Calculated properties

[DFT (r2SCAN)] Sr2Bi2O5 (space group Ima2): n(Bi 6s) per atom summed over filled states = 1.7, centroid of the occupied Bi 6s PDOS (E_VBM = 0) = -9.16 eV, n(Bi 6p) per atom summed over filled states = 1.5, centroid of the occupied Bi 6p PDOS (E_VBM = 0) = -4.20 eV, n(O 2p) per atom summed over filled states = 5.1, centroid of the occupied O 2p PDOS (E_VBM = 0) = -2.99 eV
[r2SCAN+rVV10] Rb₃DyBi₂S₆ (space group #12): n(Rb 4p) per atom summed over filled states = 6.0, centroid of the occupied Rb 4p PDOS (E_VBM = 0) = -10.43 eV, n(Dy 5d) per atom summed over filled states = 1.8, n(Bi 6s) per atom summed over filled states = 2.0, centroid of the occupied Bi 6s PDOS (E_VBM = 0) = -9.50 eV, n(Bi 6p) per atom summed over filled states = 2.1
[r2SCAN+rVV10] PdAuBi₆ (space group #148): n(Bi 6p) per atom summed over filled states = 3.1, DOS-weighted average of E − EF over occupied Bi 6p states = -2.87 eV
[r2SCAN+rVV10] TlSb3F18 (space group P-3): n(Tl 6s) per atom summed over filled states = 0.6, centroid of the occupied Tl 6s PDOS (E_VBM = 0) = -5.33 eV, n(Tl 6p) per atom summed over filled states = 0.5, centroid of the occupied Tl 6p PDOS (E_VBM = 0) = -3.32 eV, n(Sb 5s) per atom summed over filled states = 0.6, centroid of the occupied Sb 5s PDOS (E_VBM = 0) = -6.77 eV